First-principles data

r2SCAN+rVV10 run on ReCsCl4 (C2/c, monoclinic) finished: formation energy ΔEcp relative to the most competing phases = 266 meV/atom
r2SCAN+rVV10 run on BeHF (P-1) finished: formation energy ΔEcp relative to the most competing phases = 38 meV/atom
PBE run on GaIr2CeSi (P4/nmm, tetragonal) finished: formation energy ΔEcp relative to the most competing phases = -40 meV/atom
r2SCAN run on Y2Si2O7 (Pnma) finished: formation energy ΔEcp relative to the most competing phases = 5 meV/atom
r2SCAN+rVV10 run on K3La3Te2S4 (P-3m1) finished: formation energy ΔEcp relative to the most competing phases = 25 meV/atom, cohesive energy Ec = 4.76 eV/atom
r2SCAN+rVV10 run on Ni6MnGeTe (Cmcm, orthorhombic) finished: formation energy ΔEcp relative to the most competing phases = 27 meV/atom, electronic DOS g(EF) = 0.38 per eV per atom
r2SCAN run on Co3HfB2 (R-3m, rhombohedral) finished: formation energy ΔEcp relative to the most competing phases = 32 meV/atom, electronic DOS g(EF) = 0.31 per eV per atom
r2SCAN run on NbSbO4F2 (I212121, orthorhombic) finished: formation energy ΔEcp relative to the most competing phases = 20 meV/atom